Relaxed structures from a DFT study of the Zn vacancy at the Se core of the 30° Shockley partial in ZnSe (F-43m)

They can include metastable forms and reference structures, such as a clean host or a free molecule. Learned potentials proposed many of the starting structures, and made any amorphous part.

The defect in the dipole's cell (Se288Zn287), relaxed in r2SCAN:
575
Lattice="21.4935 -19.6491 0.9503 20.2659 19.6491 -1.1305 0 0 16.0278" pbc="T T T"
Se 11.006 9.387 -0.525
Zn 27.231 10.261 -0.537
Se 27.229 12.691 -0.504
Se 15.687 6.109 -0.377
Se 22.66 6.128 -0.353
Zn 24.948 6.972 -0.419
Se 17.984 9.383 -0.381
Se 24.933 9.413 -0.44
Zn 13.332 10.183 -0.437
Zn 20.294 10.203 -0.383
Se 13.353 12.664 -0.435
Se 20.307 12.661 -0.363
Zn 15.682 13.463 -0.369
Zn 22.62 13.494 -0.399
Zn 22.708 3.678 -0.27
Zn 17.994 6.917 -0.349
Se 22.656 15.945 -0.332
Zn 18.074 16.762 -0.284
Se 25.246 -0.428 -0.068
Zn 20.58 0.398 -0.085
Zn 27.484 0.465 -0.093
Se 11.458 -0.431 -0.023
Se 16.142 -3.696 0.141
Se 23.116 -3.688 0.096
Zn 18.426 -2.856 0.082
Zn 25.42 -2.887 0.126
Se 30.198 -3.627 0.235
Zn 11.542 -2.843 0.241
Se 27.862 -6.953 0.26
Zn 30.181 -6.132 0.332
Zn 9.281 -6.136 0.513
Se 9.26 -3.719 0.577
Zn 32.548 -2.914 0.571
Se 37.231 -3.716 0.652
Zn 4.709 -2.854 0.731
Se 4.8 -0.403 0.841
Se 32.763 -0.415 0.847
Se 39.705 -0.424 0.785
Zn 37.422 0.418 0.844
Zn 2.535 0.431 0.944
Se 37.588 2.866 1.05
Zn 9.446 0.29 1.166
Zn 5.118 3.682 1.207
Zn 33.079 3.799 1.19
Se 33.064 6.214 1.249
Zn 30.734 0.671 1.396
Se 9.824 2.766 1.429
Se 30.752 3.036 1.442
Zn 7.524 6.894 1.442
Zn 28.407 7.03 1.447
Se 12.166 6.045 1.549
Se 28.406 9.454 1.451
Zn 26.072 13.499 1.513
Zn 12.206 3.531 1.596
Se 26.129 6.157 1.579
Zn 14.485 6.876 1.612
Zn 21.478 6.936 1.648
Se 14.488 9.36 1.575
Se 21.459 9.39 1.619
Zn 16.806 10.176 1.619
Zn 23.762 10.22 1.57
Se 16.829 12.646 1.634
Se 23.763 12.665 1.595
Zn 19.149 13.47 1.644
Se 16.947 2.843 1.729
Se 23.896 2.853 1.741
Zn 19.239 3.656 1.746
Zn 26.153 3.722 1.656
Se 19.179 6.116 1.664
Se 19.199 15.932 1.714
Zn 21.523 16.772 1.684
Se 21.783 -0.425 1.931
Se 28.706 -0.409 1.937
Zn 17.136 0.388 1.915
Zn 24.056 0.408 1.916
Se 14.86 -0.424 1.979
Se 24.253 -16.769 2.111
Zn 19.65 -15.945 2.126
Se 19.624 -3.687 2.091
Zn 14.975 -2.857 2.131
Zn 21.92 -2.874 2.085
Se 19.706 -13.496 2.203
Se 26.663 -13.505 2.243
Zn 22.033 -12.678 2.19
Se 22.043 -10.223 2.212
Zn 17.414 -9.386 2.24
Zn 24.366 -9.419 2.236
Se 17.379 -6.95 2.217
Se 24.353 -6.955 2.198
Zn 26.671 -6.158 2.248
Zn 19.684 -6.13 2.176
Se 26.636 -3.682 2.152
Zn 28.954 -2.897 2.194
Zn 15.12 -12.631 2.279
Se 29.019 -10.266 2.341
Se 15.098 -10.201 2.306
Zn 12.746 -6.113 2.316
Se 12.684 -3.694 2.262
Zn 31.339 -9.447 2.414
Se 31.348 -6.954 2.355
Zn 10.456 -9.381 2.458
Se 10.439 -6.958 2.497
Zn 33.683 -6.183 2.513
Se 33.728 -3.698 2.575
Zn 8.12 -2.832 2.595
Se 5.817 -3.717 2.712
Zn 36.08 -2.902 2.657
Se 36.231 -0.432 2.829
Zn 6.008 0.374 2.85
Zn 40.855 0.419 2.81
Se 1.379 -0.417 2.938
Zn 33.987 0.467 2.868
Se 8.201 -0.485 3.057
Zn 36.476 3.724 3.064
Se 6.26 2.833 3.212
Se 34.149 2.894 3.173
Zn 31.911 7.016 3.273
Zn 8.665 3.486 3.437
Se 8.677 6.01 3.45
Se 29.589 6.231 3.435
Zn 29.549 3.824 3.462
Zn 10.999 6.862 3.532
Se 10.998 9.358 3.478
Zn 27.234 10.245 3.468
Se 27.23 12.675 3.499
Se 15.68 6.098 3.632
Zn 24.949 6.966 3.587
Se 17.977 9.376 3.626
Se 24.933 9.406 3.565
Zn 13.322 10.168 3.569
Zn 20.288 10.197 3.623
Se 13.344 12.65 3.57
Se 20.299 12.656 3.643
Zn 15.672 13.455 3.636
Zn 22.612 13.486 3.605
Se 13.426 2.8 3.659
Se 27.332 2.886 3.665
Zn 15.732 3.625 3.712
Zn 22.718 3.678 3.738
Se 22.661 6.126 3.653
Zn 17.99 6.91 3.66
Se 22.647 15.939 3.678
Zn 18.055 16.756 3.722
Se 20.438 2.849 3.763
Se 18.332 -0.422 3.933
Se 25.245 -0.429 3.939
Zn 20.607 0.4 3.922
Zn 27.484 0.462 3.915
Se 11.415 -0.492 3.982
Zn 13.655 0.328 3.979
Se 20.771 -16.778 4.127
Zn 23.107 -15.95 4.118
Se 16.156 -3.689 4.14
Se 23.116 -3.689 4.104
Zn 18.447 -2.865 4.086
Zn 25.42 -2.888 4.133
Se 23.174 -13.495 4.196
Zn 18.565 -12.661 4.213
Zn 25.51 -12.693 4.242
Se 18.563 -10.217 4.241
Zn 20.881 -9.401 4.214
Se 20.857 -6.951 4.185
Zn 16.217 -6.122 4.223
Zn 23.169 -6.146 4.192
Se 30.198 -3.627 4.241
Se 16.242 -13.484 4.272
Se 25.529 -10.227 4.251
Zn 13.944 -9.385 4.322
Zn 27.86 -9.437 4.328
Se 13.914 -6.957 4.307
Se 27.861 -6.953 4.267
Zn 30.179 -6.132 4.337
Zn 11.575 -2.845 4.314
Se 11.631 -10.213 4.434
Zn 9.281 -6.15 4.522
Se 9.264 -3.731 4.581
Zn 32.548 -2.914 4.576
Se 37.216 -3.724 4.658
Zn 4.702 -2.876 4.73
Se 39.671 -0.429 4.792
Zn 37.396 0.421 4.849
Se 4.807 -0.421 4.876
Se 32.767 -0.415 4.852
Zn 2.533 0.424 4.96
Se 37.577 2.868 5.058
Zn 5.118 3.666 5.207
Zn 33.079 3.799 5.201
Se 33.063 6.213 5.266
Zn 30.737 0.669 5.404
Zn 7.527 6.875 5.427
Se 9.902 2.723 5.531
Se 30.752 3.034 5.451
Zn 28.407 7.018 5.454
Se 28.406 9.44 5.458
Zn 26.066 13.458 5.514
Se 12.178 6.073 5.558
Se 26.128 6.152 5.587
Zn 14.501 6.889 5.629
Se 14.49 9.368 5.582
Se 21.456 9.386 5.624
Zn 16.809 10.178 5.628
Zn 23.76 10.207 5.575
Se 16.825 12.647 5.641
Se 23.753 12.652 5.599
Se 16.954 2.848 5.736
Zn 12.249 3.588 5.652
Zn 26.154 3.718 5.665
Se 19.181 6.117 5.671
Zn 21.479 6.933 5.655
Zn 19.144 13.468 5.65
Se 19.184 15.929 5.719
Zn 21.502 16.77 5.685
Se 23.897 2.852 5.751
Zn 19.246 3.659 5.756
Se 21.784 -0.423 5.946
Se 28.707 -0.409 5.945
Zn 17.172 0.397 5.932
Zn 24.058 0.408 5.926
Se 14.905 -0.427 5.972
Zn 10.489 0.356 6
Se 24.25 -16.776 6.122
Zn 19.637 -15.941 6.135
Se 19.625 -3.684 6.103
Zn 21.921 -2.873 6.094
Se 19.699 -13.493 6.212
Se 26.662 -13.52 6.249
Zn 22.024 -12.67 6.199
Se 22.039 -10.217 6.221
Zn 17.412 -9.382 6.25
Zn 24.363 -9.415 6.247
Se 24.351 -6.952 6.207
Se 17.377 -6.944 6.231
Zn 19.684 -6.128 6.186
Se 26.635 -3.681 6.16
Zn 15.021 -2.857 6.158
Zn 28.954 -2.898 6.201
Zn 15.119 -12.631 6.289
Se 29.019 -10.283 6.338
Se 15.097 -10.201 6.323
Zn 12.769 -6.16 6.333
Zn 26.67 -6.157 6.255
Se 12.742 -3.738 6.27
Zn 31.335 -9.449 6.412
Se 31.345 -6.957 6.357
Zn 10.467 -9.433 6.455
Se 10.466 -7.015 6.473
Zn 33.681 -6.185 6.518
Se 33.725 -3.699 6.582
Zn 8.122 -3.032 6.625
Se 5.791 -3.752 6.722
Zn 36.077 -2.903 6.667
Se 36.229 -0.433 6.844
Zn 40.816 0.424 6.808
Se 1.331 -0.419 6.93
Zn 5.842 0.423 6.923
Zn 33.985 0.466 6.88
Zn 36.472 3.724 7.074
Se 8.067 -0.588 7.233
Se 6.292 2.833 7.218
Se 34.148 2.892 7.184
Zn 31.909 7.028 7.291
Se 29.589 6.234 7.447
Zn 8.721 3.536 7.495
Zn 29.551 3.826 7.472
Se 8.678 6.038 7.452
Zn 11.002 6.894 7.539
Se 10.998 9.383 7.48
Zn 27.232 10.231 7.476
Se 27.232 12.661 7.504
Se 15.693 6.113 7.642
Zn 24.949 6.962 7.596
Se 17.982 9.382 7.634
Se 24.93 9.402 7.572
Zn 13.327 10.179 7.577
Zn 20.292 10.196 7.632
Se 13.347 12.66 7.577
Se 20.295 12.653 7.649
Zn 15.676 13.46 7.646
Zn 22.606 13.472 7.611
Se 13.46 2.824 7.681
Se 27.333 2.888 7.675
Zn 15.761 3.638 7.74
Zn 22.715 3.679 7.747
Se 22.661 6.127 7.661
Zn 18 6.917 7.672
Se 22.618 15.924 7.677
Zn 18.059 16.761 7.736
Se 20.436 2.853 7.774
Se 25.245 -0.427 7.95
Zn 20.6 0.404 7.939
Zn 27.484 0.464 7.923
Se 11.559 -0.465 8.024
Se 18.328 -0.414 7.957
Zn 13.869 0.366 8.048
Se 20.764 -16.775 8.133
Zn 23.1 -15.943 8.121
Se 23.114 -3.685 8.114
Zn 18.443 -2.854 8.1
Zn 25.419 -2.885 8.141
Se 23.171 -13.49 8.201
Zn 18.562 -12.658 8.223
Zn 25.511 -12.699 8.248
Se 18.562 -10.214 8.25
Zn 20.878 -9.396 8.224
Se 20.856 -6.947 8.195
Zn 16.217 -6.108 8.241
Zn 23.167 -6.141 8.2
Se 16.157 -3.679 8.173
Se 30.197 -3.629 8.247
Se 16.241 -13.485 8.282
Se 25.53 -10.232 8.256
Zn 13.941 -9.381 8.342
Zn 27.863 -9.443 8.327
Se 13.914 -6.954 8.342
Se 27.861 -6.958 8.271
Zn 30.18 -6.135 8.343
Zn 11.624 -2.9 8.276
Se 11.624 -10.198 8.465
Zn 9.314 -6.285 8.502
Se 9.361 -3.872 8.511
Zn 32.547 -2.915 8.584
Se 37.219 -3.719 8.668
Zn 4.658 -2.904 8.73
Se 39.682 -0.425 8.816
Se 4.648 -0.441 8.86
Se 32.764 -0.416 8.862
Zn 37.403 0.419 8.864
Zn 2.411 0.458 8.96
Se 37.578 2.867 9.066
Zn 5.137 3.662 9.216
Zn 33.079 3.8 9.21
Se 33.065 6.215 9.278
Zn 30.736 0.671 9.413
Zn 7.529 6.889 9.437
Se 9.976 2.816 9.527
Se 30.752 3.036 9.46
Zn 28.409 7.03 9.464
Se 28.409 9.454 9.472
Zn 26.078 13.487 9.517
Se 12.191 6.142 9.553
Se 26.131 6.159 9.596
Zn 14.519 6.917 9.642
Se 14.502 9.393 9.589
Se 21.464 9.394 9.633
Zn 16.82 10.192 9.637
Zn 23.768 10.22 9.584
Se 16.835 12.659 9.649
Se 23.767 12.667 9.603
Se 8.16 -0.579 9.679
Zn 12.341 3.675 9.717
Zn 26.154 3.723 9.674
Se 19.187 6.122 9.68
Zn 21.482 6.94 9.664
Zn 19.154 13.475 9.661
Se 19.197 15.935 9.73
Zn 21.518 16.77 9.704
Se 16.953 2.847 9.754
Se 23.897 2.856 9.76
Zn 19.23 3.659 9.767
Zn 17.056 0.364 9.931
Zn 24.053 0.411 9.936
Se 21.781 -0.419 9.959
Se 28.706 -0.408 9.952
Zn 10.451 0.424 9.995
Se 24.25 -16.762 10.124
Zn 19.636 -15.94 10.145
Se 19.62 -3.678 10.117
Zn 21.914 -2.869 10.104
Se 14.804 -0.339 10.134
Se 19.699 -13.492 10.219
Zn 22.024 -12.671 10.208
Se 22.04 -10.217 10.228
Zn 24.363 -9.412 10.25
Se 17.38 -6.942 10.241
Se 24.352 -6.95 10.212
Zn 19.683 -6.119 10.195
Se 26.635 -3.68 10.166
Zn 28.954 -2.897 10.208
Zn 15.003 -2.718 10.155
Se 26.667 -13.525 10.255
Zn 15.121 -12.631 10.3
Se 29.02 -10.272 10.344
Se 15.1 -10.202 10.335
Zn 17.413 -9.378 10.259
Zn 26.67 -6.156 10.258
Zn 12.753 -6.099 10.348
Se 12.725 -3.678 10.299
Zn 31.339 -9.444 10.424
Se 31.347 -6.952 10.366
Zn 8.157 -3.001 10.428
Zn 10.462 -9.386 10.492
Se 10.449 -6.961 10.537
Zn 33.683 -6.181 10.527
Se 33.727 -3.696 10.59
Se 5.823 -3.716 10.694
Zn 36.079 -2.901 10.676
Zn 5.966 0.437 10.72
Zn 40.836 0.424 10.84
Se 36.229 -0.432 10.854
Zn 33.985 0.467 10.888
Se 1.355 -0.42 10.975
Zn 36.474 3.724 11.083
Se 6.352 2.818 11.202
Se 34.149 2.893 11.192
Zn 31.909 7.034 11.299
Zn 8.77 3.571 11.49
Zn 29.55 3.831 11.48
Se 8.689 6.068 11.457
Se 29.59 6.239 11.455
Se 11.005 9.394 11.494
Zn 27.239 10.269 11.483
Se 27.231 12.704 11.514
Se 13.421 2.737 11.641
Se 15.696 6.107 11.645
Zn 11.022 6.903 11.556
Zn 24.951 6.976 11.603
Se 17.99 9.388 11.64
Se 24.939 9.419 11.581
Zn 13.333 10.188 11.586
Zn 20.299 10.208 11.639
Se 13.351 12.668 11.586
Zn 22.63 13.498 11.62
Se 27.333 2.89 11.682
Zn 15.646 3.607 11.717
Se 22.665 6.132 11.669
Zn 17.994 6.919 11.676
Se 20.315 12.667 11.656
Zn 15.681 13.464 11.654
Se 22.679 15.953 11.681
Zn 18.065 16.759 11.744
Se 20.434 2.853 11.781
Zn 22.71 3.682 11.755
Zn 20.57 0.4 11.944
Zn 27.484 0.465 11.93
Se 11.464 -0.358 11.999
Se 18.302 -0.409 11.961
Se 25.245 -0.427 11.956
Se 20.77 -16.775 12.139
Zn 23.106 -15.945 12.133
Se 23.114 -3.685 12.121
Zn 25.419 -2.886 12.148
Zn 18.414 -2.843 12.108
Se 23.174 -13.491 12.209
Zn 18.564 -12.658 12.232
Zn 25.51 -12.69 12.248
Zn 20.881 -9.395 12.232
Se 20.858 -6.946 12.202
Zn 16.21 -6.086 12.239
Zn 23.168 -6.141 12.207
Se 16.133 -3.668 12.166
Se 16.244 -13.485 12.291
Se 18.566 -10.215 12.257
Se 25.531 -10.225 12.257
Zn 13.942 -9.367 12.345
Zn 27.861 -9.43 12.329
Se 13.91 -6.941 12.339
Se 27.862 -6.948 12.276
Se 30.199 -3.626 12.255
Zn 11.524 -2.744 12.252
Zn 30.182 -6.131 12.351
Se 11.628 -10.192 12.474
Zn 9.261 -6.057 12.519
Se 9.211 -3.61 12.529
Zn 32.548 -2.913 12.592
Se 37.224 -3.716 12.675
Zn 4.738 -2.861 12.742
Se 4.932 -0.405 12.806
Se 39.68 -0.428 12.827
Se 32.765 -0.414 12.87
Zn 2.62 0.417 12.933
Zn 37.404 0.421 12.873
Se 37.583 2.868 13.073
Zn 5.143 3.663 13.194
Zn 33.08 3.802 13.217
Se 33.066 6.217 13.283
Zn 30.737 0.672 13.42
Zn 7.522 6.921 13.427
Se 9.922 2.823 13.544
Se 30.753 3.038 13.466
Zn 28.408 7.04 13.469
Se 28.405 9.465 13.474
Zn 26.081 13.513 13.536
Zn 12.294 3.612 13.551
Se 12.191 6.111 13.575
Se 26.131 6.163 13.602
Zn 14.51 6.906 13.626
Se 14.502 9.387 13.596
Se 21.464 9.394 13.64
Zn 16.82 10.191 13.639
Zn 23.767 10.227 13.591
Se 23.771 12.675 13.615
Se 16.931 2.832 13.735
Zn 26.153 3.726 13.679
Se 19.181 6.115 13.685
Zn 21.477 6.938 13.669
Se 16.84 12.66 13.655
Zn 19.161 13.479 13.665
Se 19.215 15.94 13.732
Zn 21.542 16.781 13.701
Se 23.896 2.856 13.765
Zn 19.21 3.648 13.764
Se 14.772 -0.42 13.886
Zn 10.251 0.351 13.895
Zn 17.015 0.35 13.941
Zn 24.05 0.41 13.94
Se 21.778 -0.422 13.959
Se 28.708 -0.408 13.959
Se 24.278 -16.779 14.115
Se 19.616 -3.68 14.117
Zn 21.911 -2.87 14.109
Zn 19.643 -15.942 14.153
Se 19.704 -13.493 14.226
Se 26.672 -13.518 14.242
Zn 22.028 -12.671 14.216
Se 22.044 -10.218 14.234
Se 24.354 -6.952 14.219
Se 17.376 -6.942 14.238
Zn 19.68 -6.121 14.201
Se 26.637 -3.681 14.173
Zn 28.955 -2.897 14.215
Zn 14.979 -2.769 14.184
Zn 15.121 -12.628 14.305
Se 15.1 -10.198 14.337
Se 29.018 -10.248 14.348
Zn 17.413 -9.377 14.263
Zn 24.367 -9.414 14.258
Zn 26.673 -6.157 14.269
Zn 12.735 -6.085 14.332
Se 12.674 -3.671 14.25
Zn 31.343 -9.438 14.435
Se 31.35 -6.946 14.376
Zn 10.448 -9.349 14.473
Se 10.421 -6.919 14.496
Zn 33.685 -6.178 14.536
Se 33.729 -3.694 14.598
Zn 8.133 -2.823 14.644
Se 5.83 -3.698 14.736
Zn 36.082 -2.901 14.683
Zn 40.884 0.418 14.818
Se 1.417 -0.409 14.928
Se 36.231 -0.432 14.862
Zn 5.993 0.469 14.895
Zn 33.987 0.465 14.895
Se 8.199 -0.425 14.987
Zn 36.477 3.723 15.089
Se 6.28 2.897 15.224
Se 34.152 2.891 15.196
Zn 31.904 7.045 15.296
Zn 8.68 3.648 15.453
Zn 29.55 3.833 15.484
Se 8.669 6.121 15.456
Se 29.589 6.241 15.457
Zn 11.015 6.895 15.559
Se 13.443 2.822 15.661
Se 27.334 2.891 15.687
Zn 15.743 3.632 15.714
Se 20.428 2.849 15.781
Zn 13.771 0.355 15.912
Se 18.306 -0.42 15.951
Se 20.785 -16.778 16.141
Zn 23.124 -15.955 16.129
Se 23.183 -13.498 16.21
Zn 18.566 -12.66 16.237
Zn 20.882 -9.399 16.237
Se 20.859 -6.95 16.206
Zn 16.206 -6.121 16.244
Zn 23.17 -6.144 16.213
Se 16.246 -13.486 16.295
Zn 25.521 -12.7 16.25
Se 18.566 -10.216 16.261
Se 25.533 -10.232 16.266
Zn 13.934 -9.367 16.344
Zn 27.863 -9.438 16.348
Se 13.896 -6.939 16.328
Se 11.616 -10.179 16.459
